underdense amorphous InGaZnO₄ of density 5.24 g/cm³, O atom (bonded to 2 Ga and 1 Zn; 3.11 Å from the defect) at interstitial H (charge -1; as a hydroxyl; nearest metals Zn at 2.4 Å, Ga at 2.6 Å, In at 2.6 Å, In at 2.7 Å and Ga at 2.9 Å); r2SCAN meta-GGA (remark: not checked against measurements; a learned potential made the glass; metals trap two of the electrons, and in HSE06 such forms are almost never as stable as charge +1; without the cell's charged background, about 0.2 eV higher per unit of positive charge; with the core hole its sign may differ); initial-state O 1s core-level binding energy shift relative to the O average in the defect-free film: 0.27 eV; initial-state O 1s core-level binding energy shift relative to the same atom in the defect-free structure: 0.23 eV